Calculated properties

HSE06 run on B4C in Cm, interstitial Au (remark: this charge state isn't settled) finished: shortest Au–B separation, defect charge +1 = 2.00 Å, shortest Au–B separation, defect charge -3 = 1.92 Å